Calculated properties

Compound & Symmetry & Method & Remark & Result \\
\hline
hexagonal LiNi₆Ga₆ & P6/mmm & r²SCAN & - & incompressibility 140 GPa \\
orthorhombic Ba₄AlSi₃ & Pmm2 & r²SCAN & the magnetic order is undecided & net spin moment 0.09 μ_B/atom \\
monoclinic NpTaO₄ & P2/c & r²SCAN & - & incompressibility 150 GPa \\
(10-14) rhombohedral HfTaC₂ surface & R-3m & PET-MAD & - & non-dissociative H₂O adsorption energy for structures optimised and evaluated with a machine-learning interatomic potential -0.76 eV \\